Relaxed structures from a DFT study of these cases:
- an O vacancy with added 2 H near the interface of HfO2/SiO2 on Si0.75Ge0.25(001) strained to Si
- an O vacancy near the interface of HfO2/SiO2 on Si0.75Ge0.25(001) strained to Si

They can include metastable forms and reference structures, such as a clean host or a free molecule. Learned potentials proposed many of the starting structures, and made any amorphous part.

A periodic cell (Ge22H5Hf33O130Si100, charge +1), relaxed in r2SCAN:
290
Lattice="10.8885 0 0 0 10.8885 0 1.0626 -0.3853 38.1647" pbc="T T T"
O 2.83 2.763 0.066
O 8.298 8.133 0.124
Si 4.036 3.859 0.225
Si 9.464 9.267 0.212
Si 1.582 1.747 0.322
Si 1.984 7.052 0.296
Si 4.053 9.383 0.278
Si 7.194 6.976 0.404
Si 7.49 1.799 0.486
Si 9.128 3.568 0.483
Ge 2.81 0.052 1.537
Si 0.23 8.13 1.504
Si 8.496 0.047 1.638
Si 5.661 2.767 1.606
Si 3.054 5.5 1.64
Ge 5.572 8.174 1.628
Ge 8.289 5.384 1.734
Ge 0.052 2.748 1.76
Si 4.276 1.369 2.935
Ge 1.54 4.204 2.996
Si 9.792 6.783 2.964
Si 1.504 9.518 2.969
Ge 7.001 9.607 2.97
Si 6.899 4.085 3.132
Si 4.319 6.801 3.11
Si 9.75 1.29 3.174
Ge 8.384 8.153 4.347
Si 5.593 0.035 4.372
Ge 2.914 2.728 4.355
Si 8.326 2.708 4.427
Si 0.183 5.5 4.435
Si 2.894 8.194 4.369
Si 5.632 5.465 4.513
Si 0.239 10.837 4.468
Si 1.569 1.361 5.802
Si 6.954 1.362 5.753
Si 4.239 4.097 5.783
Si 9.714 4.09 5.78
Si 1.547 6.848 5.755
Si 7.022 6.823 5.822
Si 4.265 9.543 5.768
Si 9.721 9.513 5.774
Ge 8.335 -0.003 7.133
Ge 5.588 2.708 7.147
Si 2.945 0.035 7.167
Si 11.076 2.725 7.157
Ge 2.885 5.473 7.158
Si 8.389 5.467 7.172
Ge 11.048 8.14 7.172
Si 5.636 8.187 7.163
Si 9.715 1.361 8.524
Si 1.521 4.097 8.545
Ge 6.977 4.112 8.54
Si 4.293 6.811 8.541
Ge 1.547 9.561 8.545
Si 4.267 1.362 8.592
Si 9.702 6.793 8.603
Si 6.986 9.53 8.557
Si 5.667 0.016 9.935
Si 11.012 -0.005 9.914
Ge 8.336 2.688 9.946
Si 2.914 2.782 9.906
Si 11.076 5.437 9.949
Si 5.605 5.459 9.941
Si 8.338 8.184 9.942
Ge 2.937 8.163 9.954
Si 1.516 1.389 11.149
Si 9.685 4.096 11.282
Si 1.536 6.796 11.331
Si 6.957 6.827 11.277
Si 4.346 9.548 11.289
Si 6.982 1.328 11.395
Si 4.278 4.105 11.353
Si 9.672 9.54 11.36
Ge 2.928 0.09 12.51
Ge 11.015 2.643 12.578
Si 5.629 2.715 12.746
Si 2.945 5.517 12.709
Ge 8.319 5.476 12.665
Si 11.07 8.171 12.687
Si 8.313 -0.03 12.815
Ge 5.655 8.175 12.751
Ge 1.532 4.061 13.906
Si 1.616 9.584 13.888
Si 4.267 1.312 14.069
Si 9.722 1.309 14.121
Si 6.969 4.098 14.111
Si 9.713 6.832 14.076
Si 4.205 6.894 14.192
Ge 7.007 9.505 14.354
Si 2.622 2.476 15.224
Si 10.882 5.202 15.246
Si 0.523 0.162 15.324
Si 8.652 2.992 15.341
Si 5.835 5.732 15.406
Si 3.237 8.757 15.359
Si 5.031 10.404 15.405
Si 8.221 7.809 15.625
O 1.55 1.362 15.768
O 9.775 4.102 15.834
O 7.025 6.73 15.922
H 0.75 5.824 16.356
O 3.081 3.257 16.586
O 8.002 2.324 16.696
O 11.179 10.227 16.736
H 5.261 -0.05 16.815
O 5.144 5.284 16.846
O 2.469 8.623 16.842
O 8.882 8.037 17.123
Si 1.264 9.328 17.692
Si 2.557 3.312 18.108
Si 7.873 2.72 18.248
O 1.061 3.944 18.226
O 9.995 5.867 18.194
Si 5.245 4.571 18.252
O 6.55 3.676 18.408
Si 9.772 7.469 18.358
O 11.213 8.2 18.378
O 2.672 1.85 18.749
O 9.281 3.388 18.705
O 3.785 4.174 18.806
Si 10.514 4.462 18.828
O 1.943 10.213 18.87
O 7.446 1.452 19.126
O 5.702 5.674 19.513
Si 2.051 0.71 19.697
H 4.971 6.265 19.77
O 8.99 7.734 19.786
O 11.442 1.247 20.055
O 6.647 10.052 20.191
Si 7.52 0.525 20.439
O 10.772 4.719 20.395
O 9.113 0.24 20.636
O 2.918 0.554 21.048
O 7.858 4.475 21.121
Si 6.425 5.137 21.082
Si 10.387 1.014 21.23
Si 9.204 7.98 21.375
O 5.286 4.109 21.59
Hf 5.983 8.839 21.568
O 6.418 6.637 21.656
O 4.131 8.163 21.674
O 10.386 8.925 21.745
O 7.05 1.2 21.824
O 3.289 5.743 21.762
Hf 9.757 4.457 21.998
O 10.04 2.407 22.067
O 9.314 6.553 22.21
O 7.885 8.553 22.236
O 2.859 3.122 22.324
Si 3.877 4.353 22.345
O 1.571 7.685 22.285
Si 3.058 7.211 22.426
O 11.044 0.26 22.508
O 5.295 10.312 22.782
Hf 3.181 1.007 22.948
O 11.312 4.799 23.3
Hf 0.717 9.211 23.279
Hf 7.633 6.703 23.525
O 2.624 9.923 23.457
Hf 6.579 0.864 23.729
O 4.904 1.974 23.784
O 1.613 1.779 23.898
O 6.491 5.05 23.906
O 3.833 4.631 23.983
Hf 10.45 1.521 24.13
O 8.877 4.882 24.109
O 3.429 7.274 24.103
O 5.899 7.694 24.113
O 8.413 1.988 24.162
Hf 1.863 3.799 24.336
Hf 4.436 9.259 24.407
O 11.503 7.813 24.814
Hf 10.46 6.02 24.911
O 10.654 10.586 24.901
O 8.794 7.483 24.958
Hf 7.512 3.626 25.148
Hf 5.056 5.954 25.084
O 6.263 10.159 25.067
O 3.747 0.311 25.26
O 11.018 3.069 25.41
O 1.415 5.47 25.618
O 6.597 1.683 25.727
Hf 4.566 2.211 25.932
O 5.602 4.039 26.016
O 2.735 3.006 26.055
Hf 2.171 7.307 26.183
O 3.733 8.755 26.255
O 6.728 6.285 26.411
O 3.788 6.031 26.622
O 8.62 9.774 26.702
O 9.825 5.998 26.775
Hf 6.836 -0.244 26.952
O 1.474 0.775 27.014
O 8.01 3.765 27.035
Hf 8.323 7.599 26.957
O 1.293 9.114 27.041
Hf 10.537 10.424 26.961
Hf 3.021 10.47 27.124
O 9.938 1.458 27.189
Hf 0.945 2.712 27.327
O 4.72 0.867 27.53
O 6.516 8.801 27.714
Hf 6.522 4.921 28.002
O 1.965 6.893 28.219
O 9.979 7.941 28.198
O 7.293 1.133 28.363
O 10.402 3.919 28.355
Hf 8.888 2.505 28.539
O 4.93 3.628 28.506
O 2.26 3.776 28.469
Hf 3.39 5.455 28.632
O 8.022 6.181 28.671
Hf 9.957 5.85 28.928
O 5.237 6.366 28.971
O 10.629 10.331 29.032
O 2.767 9.725 29.064
Hf 0.838 8.507 29.157
Hf 5.617 1.887 29.36
O 0.926 1.865 29.491
O 7.302 3.486 29.541
Hf 5.776 8.305 29.548
O 5.44 10.47 29.809
O 3.746 1.508 30.039
O 11.092 6.917 30.269
O 9.286 1.895 30.424
Hf 2.359 2.956 30.359
O 2.95 5.091 30.517
O 7.385 8.167 30.527
Hf 3.654 10.366 30.697
Hf 10.903 0.486 30.75
O 9.533 4.683 30.878
O 4.417 8.46 31.04
O 0.88 9.355 31.056
O 5.841 2.533 31.378
Hf 7.925 3.252 31.551
O 1.949 0.855 31.742
O 1.048 3.701 31.781
Si 10.568 4.508 32.102
Si 7.707 8.39 32.097
O 3.483 3.364 32.233
O 7.071 4.935 32.218
Hf 11.157 7.865 32.324
O 9.871 0.105 32.427
O 2.392 7.208 32.404
O 9.167 7.828 32.361
O 7.46 9.944 32.439
Hf 2.511 5.181 32.611
Si 4.827 2.599 32.664
O 7.782 1.698 32.756
O 11.229 5.809 32.781
O 3.208 9.83 32.842
O 6.491 7.588 32.916
O 4.268 1.098 32.996
Si 8.391 0.243 33.065
Si 2.746 0.471 33.136
O 4.716 5.935 33.084
Hf 4.049 7.941 33.127
O 9.739 3.58 33.185
Si 6.366 5.932 33.244
O 5.433 3.312 33.996
O 11.184 8.724 34.099
O 1.92 0.774 34.448
O 2.433 5.181 34.564
O 8.237 0.055 34.683
O 7.171 5.826 34.655
Si 9.963 3.422 34.858
O 3.403 7.588 34.968
O 11.493 2.875 35.182
O 8.769 2.492 35.383
O 9.625 4.903 35.393
O 9.245 7.458 35.389
O 3.474 2.535 35.458
Si 5.1 2.79 35.528
Si 10.742 8.127 35.529
Si 1.941 1.956 35.574
Si 8.477 6.047 35.612
Si 2.424 6.425 35.599
Si 7.787 1.227 35.702
O 6.175 1.554 35.651
O 11.804 6.956 35.863
O 5.431 3.782 36.779
O 10.806 9.195 36.777
O 1.841 1.267 37.032
O 2.827 5.847 37.063
O 7.866 5.962 37.111
O 8.116 0.763 37.202
H 5.769 9.57 37.235
H 10.682 3.614 37.325
O 4.001 7.9 37.964

A periodic cell (Ge22H5Hf33O130Si100, charge +1), relaxed in r2SCAN:
290
Lattice="10.8885 0 0 0 10.8885 0 1.0626 -0.3853 38.1647" pbc="T T T"
O 2.842 2.787 0.09
O 8.312 8.153 0.135
Si 4.05 3.882 0.214
Si 9.478 9.288 0.191
Si 1.596 1.766 0.326
Si 2.003 7.073 0.289
Si 4.074 9.404 0.253
Si 7.207 6.995 0.394
Si 7.509 1.818 0.478
Si 9.15 3.587 0.468
Ge 2.835 0.072 1.518
Si 0.25 8.159 1.482
Si 8.526 0.072 1.624
Si 5.684 2.796 1.591
Si 3.08 5.527 1.63
Ge 5.591 8.203 1.611
Ge 8.31 5.404 1.715
Ge 0.07 2.777 1.757
Si 4.301 1.393 2.908
Si 9.814 6.807 2.932
Si 1.527 9.542 2.946
Ge 7.024 9.635 2.944
Ge 1.563 4.236 2.979
Si 6.922 4.111 3.114
Si 4.344 6.83 3.094
Si 9.773 1.314 3.162
Si 5.619 0.065 4.342
Ge 2.941 2.755 4.323
Si 2.918 8.224 4.344
Ge 8.41 8.177 4.311
Si 0.27 -0.026 4.445
Si 8.35 2.734 4.405
Si 0.204 5.535 4.408
Si 5.66 5.495 4.49
Si 6.978 1.388 5.724
Si 4.265 4.123 5.75
Si 9.74 4.121 5.746
Si 1.567 6.883 5.724
Si 9.748 9.533 5.736
Si 4.293 9.575 5.734
Si 1.601 1.39 5.769
Si 7.055 6.854 5.788
Ge 8.36 0.013 7.088
Si 2.981 0.071 7.131
Ge 5.617 2.739 7.114
Si 0.218 2.756 7.113
Ge 2.901 5.499 7.111
Si 8.42 5.498 7.136
Si 5.668 8.219 7.119
Ge 11.079 8.181 7.145
Si 9.745 1.382 8.458
Si 1.548 4.124 8.505
Ge 7.009 4.143 8.501
Si 4.315 6.841 8.472
Ge 1.583 9.608 8.511
Si 7.015 9.557 8.52
Si 4.3 1.396 8.56
Si 9.737 6.82 8.561
Si 5.701 0.048 9.897
Si 11.052 0.06 9.87
Ge 8.372 2.695 9.88
Si 2.949 2.823 9.867
Si 5.611 5.492 9.872
Si 11.105 5.462 9.909
Ge 2.985 8.198 9.895
Si 8.374 8.207 9.894
Si 1.555 1.452 11.129
Si 9.716 4.093 11.218
Si 6.958 6.853 11.195
Si 4.378 9.58 11.244
Si 7.015 1.369 11.348
Si 4.307 4.146 11.313
Si 1.592 6.825 11.259
Si 9.717 9.586 11.28
Ge 2.952 0.117 12.464
Ge 8.244 5.396 12.537
Ge 11.069 2.719 12.585
Si 11.137 8.22 12.575
Si 8.38 0.018 12.735
Si 5.654 2.754 12.701
Si 3.005 5.591 12.675
Ge 5.705 8.211 12.694
Si 9.658 6.845 13.767
Ge 1.654 4.131 13.947
Si 1.659 9.603 13.852
Si 4.296 1.35 14.007
Si 9.781 1.332 14.075
Si 6.951 4.101 14.133
Si 4.283 6.939 14.162
Ge 7.078 9.565 14.258
Si 10.75 5.225 14.972
Si 0.569 0.173 15.294
Si 2.692 2.487 15.255
Si 8.657 2.956 15.308
Si 3.358 8.837 15.277
Si 5.131 10.472 15.326
Si 8.278 7.792 15.381
Si 5.851 5.77 15.454
O 1.586 1.384 15.722
O 9.75 4.169 15.717
O 7.093 6.774 15.831
H 11.256 6.361 16.217
O 3.159 3.23 16.611
H 5.353 0.004 16.739
O 8.172 2.208 16.67
O 9.236 7.882 16.741
O 11.27 10.234 16.709
O 2.68 8.799 16.796
O 5.17 5.429 16.895
Si 10.451 7.069 17.419
Si 1.419 9.382 17.645
O 6.582 3.63 18.093
O 0.584 8.059 18.142
Si 7.894 2.692 18.2
Si 2.685 3.304 18.161
O 10.093 5.745 18.203
O 1.159 3.91 18.252
Si 5.377 4.684 18.318
O 9.325 3.325 18.677
O 2.741 1.823 18.772
O 3.905 4.168 18.807
Si 10.59 4.339 18.886
O 1.928 10.218 18.913
O 7.41 1.479 19.127
O 5.936 5.628 19.502
H 8.465 8.654 19.537
Si 2.079 0.726 19.751
O 0.59 1.295 20.091
O 8.547 7.843 20.051
O 6.715 10.048 20.201
O 10.776 4.635 20.439
Si 7.524 0.561 20.454
O 9.133 0.299 20.594
Si 6.398 5.204 21.009
O 2.939 0.521 21.084
O 7.838 4.512 21.21
Si 10.394 1.053 21.252
Hf 6.009 8.775 21.544
O 5.281 4.173 21.618
Si 9.051 8.043 21.591
O 7.061 1.217 21.838
O 3.217 5.737 21.846
O 6.41 6.655 21.757
O 10.291 8.95 21.811
Hf 9.695 4.472 22.038
O 10.018 2.423 22.103
O 4.156 8.195 22.076
O 2.858 3.109 22.331
O 9.236 6.58 22.307
O 1.54 7.714 22.295
Si 3.875 4.349 22.368
O 11.031 0.271 22.517
O 7.779 8.629 22.515
Si 2.99 7.17 22.552
O 5.353 10.268 22.769
Hf 3.147 1.008 23.003
O 11.274 4.821 23.335
Hf 0.676 9.215 23.319
O 2.564 9.931 23.485
Hf 7.535 6.619 23.63
Hf 6.565 0.816 23.736
O 4.898 1.939 23.783
O 1.576 1.8 23.915
O 3.814 4.577 24.026
O 6.441 4.961 24.017
Hf 10.418 1.517 24.16
O 8.393 1.946 24.198
O 8.84 4.834 24.16
O 3.303 7.184 24.227
O 5.827 7.575 24.294
Hf 4.41 9.169 24.329
Hf 1.825 3.811 24.357
O 11.448 7.793 24.834
O 10.621 10.572 24.916
Hf 10.409 5.999 24.955
O 8.738 7.429 25.027
O 6.191 10.117 25.085
O 3.691 0.315 25.238
Hf 7.478 3.567 25.211
Hf 4.997 5.871 25.186
O 10.98 3.061 25.438
O 6.564 1.635 25.739
O 1.366 5.45 25.666
Hf 4.52 2.168 25.919
O 2.699 2.989 26.077
O 5.56 3.973 26.13
Hf 2.131 7.294 26.199
O 3.685 8.75 26.222
O 6.699 6.218 26.5
O 3.733 6.002 26.703
O 8.579 9.745 26.721
O 9.787 5.957 26.829
O 1.431 0.754 27.025
Hf 8.276 7.558 27.01
Hf 10.494 10.398 26.977
Hf 6.791 10.606 26.954
O 7.977 3.721 27.097
O 1.247 9.091 27.051
Hf 2.988 10.449 27.095
O 9.902 1.432 27.197
Hf 0.919 2.694 27.343
O 4.667 0.853 27.538
O 6.476 8.768 27.74
Hf 6.492 4.88 28.087
O 9.942 7.915 28.231
O 1.926 6.882 28.26
O 7.247 1.096 28.379
O 10.371 3.875 28.395
O 2.225 3.762 28.501
Hf 8.858 2.457 28.562
O 4.884 3.633 28.645
Hf 3.356 5.446 28.685
O 7.999 6.138 28.747
Hf 9.934 5.814 28.957
O 5.205 6.352 29.031
O 2.739 9.698 29.047
O 10.596 10.311 29.054
Hf 11.697 8.482 29.162
Hf 5.579 1.848 29.389
O 0.907 1.835 29.523
O 7.283 3.435 29.585
Hf 5.745 8.292 29.575
O 5.387 10.443 29.832
O 3.711 1.472 30.078
O 11.059 6.901 30.303
Hf 2.338 2.935 30.38
O 9.26 1.852 30.459
O 7.367 8.178 30.543
O 2.88 5.082 30.565
Hf 3.584 10.329 30.697
Hf 10.881 0.461 30.768
O 9.518 4.64 30.913
O 4.372 8.432 31.061
O 0.896 9.332 31.066
O 5.834 2.469 31.414
Hf 7.91 3.211 31.576
O 1.929 0.827 31.778
O 1.033 3.654 31.831
Si 10.557 4.473 32.131
Si 7.691 8.375 32.113
O 3.481 3.347 32.248
O 7.049 4.901 32.235
Hf 11.144 7.834 32.315
O 2.37 7.179 32.439
O 9.15 7.81 32.384
O 9.861 0.064 32.457
O 7.441 9.922 32.487
Hf 2.491 5.152 32.638
Si 4.813 2.568 32.685
O 7.782 1.675 32.812
O 11.212 5.779 32.805
O 6.472 7.562 32.921
O 3.193 9.807 32.874
Si 8.386 0.215 33.096
O 4.245 1.086 33.064
O 4.699 5.911 33.113
Hf 4.033 7.92 33.132
Si 2.731 0.445 33.165
O 9.725 3.556 33.223
Si 6.349 5.908 33.251
O 5.429 3.296 34.009
O 11.19 8.701 34.098
O 1.907 0.755 34.482
O 2.411 5.16 34.601
O 8.239 0.033 34.721
O 7.168 5.813 34.662
Si 9.953 3.41 34.882
O 3.394 7.578 34.99
O 11.483 2.864 35.214
O 8.765 2.483 35.432
O 9.619 4.891 35.424
O 9.244 7.452 35.401
O 3.468 2.529 35.49
Si 5.096 2.781 35.534
Si 10.743 8.12 35.524
Si 1.936 1.949 35.587
Si 8.473 6.042 35.61
Si 2.415 6.419 35.61
Si 7.78 1.215 35.719
O 6.169 1.546 35.685
O 11.8 6.957 35.905
O 5.435 3.791 36.774
O 10.803 9.211 36.762
O 1.842 1.269 37.056
O 2.832 5.848 37.081
O 7.86 5.977 37.116
O 8.106 0.75 37.225
H 5.789 9.588 37.211
H 10.726 3.647 37.325
O 4.021 7.918 37.957

A periodic cell (Ge22H5Hf33O130Si100, net moment 1 μB), relaxed in r2SCAN:
290
Lattice="10.8885 0 0 0 10.8885 0 1.0626 -0.3853 38.1647" pbc="T T T"
O 2.845 2.777 0.081
O 8.313 8.147 0.129
Si 4.052 3.873 0.222
Si 9.48 9.281 0.2
Si 1.598 1.759 0.33
Si 2.003 7.069 0.295
Si 4.074 9.401 0.28
Si 7.209 6.99 0.403
Si 7.508 1.814 0.488
Si 9.149 3.584 0.486
Ge 2.833 0.068 1.543
Si 0.249 8.151 1.499
Si 8.521 0.064 1.636
Si 5.682 2.789 1.607
Si 3.076 5.518 1.639
Ge 5.593 8.193 1.631
Ge 8.309 5.402 1.734
Ge 0.072 2.766 1.767
Si 4.3 1.391 2.936
Ge 1.563 4.224 2.997
Si 9.814 6.804 2.961
Si 1.524 9.534 2.971
Ge 7.024 9.628 2.97
Si 6.92 4.104 3.135
Si 4.34 6.819 3.111
Si 9.771 1.306 3.177
Ge 8.409 8.175 4.347
Si 5.618 0.06 4.372
Si 8.35 2.728 4.428
Ge 2.938 2.75 4.357
Si 0.208 5.522 4.434
Si 2.916 8.213 4.371
Si 0.264 -0.032 4.471
Si 5.656 5.486 4.514
Si 1.594 1.382 5.803
Si 6.982 1.383 5.757
Si 4.265 4.119 5.786
Si 9.739 4.112 5.778
Si 7.047 6.847 5.822
Si 1.571 6.867 5.759
Si 9.746 9.532 5.777
Si 4.288 9.569 5.764
Ge 8.364 0.018 7.14
Ge 5.618 2.733 7.149
Si 2.967 0.056 7.169
Si 0.215 2.748 7.157
Ge 2.914 5.496 7.163
Si 8.416 5.491 7.171
Si 5.665 8.221 7.157
Ge 11.072 8.161 7.176
Si 9.746 1.386 8.527
Si 1.547 4.117 8.548
Ge 7.006 4.142 8.541
Si 4.323 6.853 8.531
Si 4.299 1.381 8.588
Si 9.725 6.815 8.608
Ge 1.567 9.582 8.551
Si 7.017 9.551 8.567
Si 5.697 0.039 9.939
Si 11.035 0.017 9.927
Ge 8.368 2.716 9.947
Si 2.951 2.801 9.9
Si 5.644 5.515 9.927
Si 11.102 5.46 9.952
Ge 2.968 8.191 9.958
Si 8.365 8.202 9.96
Si 1.566 1.398 11.146
Si 9.713 4.123 11.288
Si 4.311 4.162 11.311
Si 1.562 6.824 11.329
Si 6.987 6.853 11.31
Si 4.381 9.569 11.297
Si 7.003 1.369 11.393
Si 9.686 9.565 11.384
Ge 2.995 0.121 12.539
Ge 11.062 2.656 12.554
Si 5.662 2.799 12.706
Si 2.973 5.532 12.695
Ge 8.348 5.488 12.699
Si 11.115 8.205 12.698
Si 8.311 0.006 12.835
Ge 5.667 8.202 12.784
Ge 1.578 4.059 13.889
Si 1.681 9.606 13.905
Si 4.331 1.415 14.01
Si 9.78 1.323 14.086
Si 6.994 4.104 14.149
Si 9.775 6.848 14.079
Si 4.217 6.883 14.198
Ge 7.012 9.532 14.396
Si 2.678 2.485 15.249
Si 10.934 5.203 15.25
Si 0.559 0.174 15.316
Si 8.712 2.971 15.328
Si 5.843 5.739 15.445
Si 3.209 8.687 15.421
Si 8.265 7.817 15.626
O 1.604 1.359 15.752
O 9.816 4.107 15.81
O 7.085 6.718 15.861
Si 5.206 9.881 16.005
H 0.807 5.81 16.36
O 3.072 3.303 16.592
H 5.021 0.284 16.713
O 8.167 2.202 16.665
O 11.169 10.249 16.721
O 2.342 8.519 16.842
O 5.129 5.399 16.873
O 8.879 8.054 17.136
H 5.697 8.944 17.075
Si 1.224 9.34 17.704
Si 2.594 3.377 18.136
O 6.473 3.543 18.075
Si 7.859 2.709 18.17
O 1.068 3.971 18.245
O 10.033 5.907 18.181
Si 5.315 4.65 18.285
Si 9.745 7.488 18.394
O 11.145 8.29 18.461
O 9.228 3.458 18.662
O 2.681 1.898 18.758
O 3.826 4.22 18.803
Si 10.502 4.483 18.822
O 1.979 10.252 18.811
O 7.458 1.481 19.118
O 5.944 5.579 19.456
Si 2.064 0.736 19.677
O 8.943 7.706 19.816
O 11.443 1.239 20.039
O 6.658 10.058 20.144
Si 7.523 0.533 20.412
O 10.725 4.722 20.395
O 9.116 0.235 20.611
O 2.919 0.543 21.031
Si 6.382 5.175 20.966
Si 10.385 1.009 21.213
O 7.824 4.512 21.232
Si 9.172 7.971 21.404
Hf 5.99 8.781 21.468
O 5.277 4.141 21.591
O 6.379 6.643 21.681
O 10.351 8.929 21.748
O 7.059 1.204 21.799
O 3.241 5.735 21.823
Hf 9.705 4.443 21.995
O 4.142 8.207 22.048
O 10.029 2.396 22.055
O 7.839 8.559 22.237
O 2.845 3.117 22.318
Si 3.881 4.342 22.347
O 9.307 6.561 22.256
O 1.542 7.677 22.306
O 11.042 0.258 22.494
Si 3.004 7.162 22.531
O 5.383 10.256 22.733
Hf 3.138 1.009 22.941
O 11.281 4.793 23.308
Hf 0.684 9.21 23.282
O 2.575 9.932 23.448
Hf 7.567 6.617 23.507
Hf 6.57 0.829 23.688
O 4.891 1.933 23.739
O 1.583 1.793 23.891
O 3.831 4.574 24.007
O 6.458 4.983 23.982
Hf 10.428 1.517 24.115
O 8.849 4.841 24.117
O 8.401 1.96 24.161
O 3.333 7.182 24.206
O 5.865 7.591 24.213
Hf 1.836 3.807 24.332
Hf 4.429 9.171 24.285
O 11.453 7.806 24.818
Hf 10.419 6.012 24.895
O 10.626 10.58 24.892
O 8.722 7.433 24.954
O 6.21 10.126 25.048
Hf 5.026 5.896 25.146
O 3.705 0.313 25.216
Hf 7.492 3.582 25.174
O 10.991 3.048 25.416
O 1.369 5.457 25.627
O 6.571 1.649 25.7
Hf 4.53 2.174 25.874
O 2.707 2.989 26.058
O 5.576 3.986 26.093
Hf 2.145 7.295 26.169
O 3.703 8.749 26.188
O 6.691 6.247 26.483
O 3.747 6 26.669
O 8.593 9.749 26.682
O 9.782 5.974 26.771
Hf 6.809 -0.266 26.913
Hf 8.288 7.565 26.947
Hf 10.512 10.399 26.948
O 1.446 0.754 27.008
O 1.269 9.098 27.027
O 7.986 3.734 27.066
Hf 3.01 10.451 27.061
O 9.915 1.431 27.192
Hf 0.93 2.694 27.316
O 4.681 0.87 27.509
O 6.483 8.796 27.714
Hf 6.5 4.894 28.053
O 1.933 6.881 28.23
O 9.963 7.924 28.181
O 7.255 1.112 28.347
O 10.38 3.891 28.36
Hf 8.867 2.473 28.535
O 2.232 3.77 28.478
O 4.894 3.651 28.62
Hf 3.37 5.451 28.654
O 8.014 6.15 28.709
Hf 9.947 5.833 28.91
O 5.214 6.37 29.007
O 2.762 9.698 29.024
O 10.61 10.313 29.033
Hf 0.824 8.491 29.135
Hf 5.588 1.859 29.361
O 0.915 1.846 29.507
Hf 5.755 8.309 29.547
O 7.29 3.448 29.561
O 5.398 10.465 29.818
O 3.719 1.486 30.054
O 11.059 6.917 30.273
O 9.267 1.859 30.431
Hf 2.347 2.949 30.359
O 2.892 5.093 30.54
O 7.373 8.189 30.524
Hf 10.89 0.469 30.743
Hf 3.594 10.342 30.677
O 9.529 4.646 30.892
O 4.392 8.45 31.046
O 0.913 9.342 31.044
O 5.842 2.483 31.395
Hf 7.919 3.223 31.551
O 1.938 0.837 31.76
O 1.045 3.667 31.812
Si 10.566 4.484 32.112
Si 7.701 8.387 32.093
O 3.493 3.361 32.228
O 7.064 4.91 32.227
Hf 11.155 7.849 32.298
O 9.872 0.074 32.436
O 2.383 7.192 32.418
O 9.162 7.824 32.36
O 7.453 9.933 32.47
Hf 2.503 5.164 32.618
Si 4.824 2.582 32.67
O 7.797 1.687 32.787
O 11.224 5.794 32.779
O 6.489 7.572 32.907
O 3.202 9.819 32.858
O 4.253 1.099 33.044
Si 8.399 0.227 33.08
Si 2.74 0.457 33.148
O 4.714 5.924 33.096
Hf 4.044 7.932 33.115
O 9.743 3.569 33.211
Si 6.364 5.919 33.242
O 5.434 3.304 34.001
O 11.19 8.706 34.087
O 1.917 0.765 34.466
O 2.427 5.174 34.581
O 8.252 0.047 34.704
O 7.176 5.823 34.655
Si 9.967 3.42 34.872
O 3.406 7.589 34.973
O 11.496 2.871 35.207
O 8.776 2.492 35.413
O 9.628 4.9 35.414
O 9.25 7.457 35.394
O 3.478 2.532 35.479
Si 5.105 2.786 35.529
Si 10.75 8.125 35.519
Si 1.946 1.951 35.583
Si 8.48 6.047 35.611
Si 2.429 6.428 35.599
Si 7.794 1.224 35.712
O 6.182 1.551 35.667
O 11.81 6.959 35.882
O 5.441 3.785 36.777
O 10.811 9.203 36.765
O 1.852 1.267 37.049
O 2.841 5.86 37.07
O 7.869 5.976 37.115
O 8.119 0.763 37.217
H 5.79 9.589 37.239
H 10.713 3.637 37.335
O 4.022 7.917 37.968
